DFT results

Calculations on the (110) surface of MgLuLi2 (Fm-3m) (10.0 Å film) with GGA-PBE yield a γ_surf of 0.7 J m⁻². Calculations on a (11-20)-oriented surface of CuPt-ordered InAlP2 (10.0 Å thick) with GGA-PBE yield an ionization energy of 5.4 eV. Calculations on a (001)-oriented surface of Ni2PAsS2 (P2_1, #4) (16.9 Å thick) with GGA-PBE yield a N(E) within ~0.2 eV of EF of 0.509 states/eV per atom. Calculations on a (11-20)-oriented surface of GaAlN2 (P3m1, #156) (4.7 Å thick) with GGA-PBE (remark: doubtful: it includes the strain energy of another functional's geometry) yield a γ_surf of 2.1 J m⁻². Calculations on Zr2CoNi3Si4 (C222, #21) with DFT-LDA (remark: doubtful: it includes the strain energy of another functional's geometry) yield a heat of formation of -0.9 eV atom⁻¹. Calculations on an ultrathin sheet of Hf2ZrS6 (C2/m, #12) (2L) with vdW-DF-C09 yield an E_vac − E_CBM of 5.3 eV. Calculations on Sb4SeS3I4 (Pm, #6) with GGA-PBEsol yield a heat of formation of -0.4 eV atom⁻¹. Calculations on a (100)-oriented surface of Ta2NbAl9 (C2/m, #12) (8.5 Å thick) with WC yield a N(E) within ~0.2 eV of EF of 0.705 states/eV per atom. Calculations on a (100)-oriented surface of PtNiGeSi (Pmn2_1, #31) (3.6 Å thick) with GGA-PBE yield a mean distance to the closest neighbouring atom of 2.385 Å, a film thickness t from the outermost nuclear positions of 2.965 Å and a separation of the closest pair of atoms of 2.342 Å. Calculations on δ-MoN (P6_3mc, #186) with SCAN yield a N(E) within ~0.4 eV of EF of 0.373 states/eV per atom. With MACE-MPA-0 (machine-learned potential), we obtain for AlIn2GaO6 (R3) a B0 of 168 GPa. With PW91, we obtain for Bi substituting for Te (site 1 of 3) in Mo2SeTe3 (P-3m1) (5.56% Bi) (remark: doubtful) a total spin magnetic moment of the cell of 0.082 μ_B and a largest atomic spin magnetic moment of 0.013 μ_B.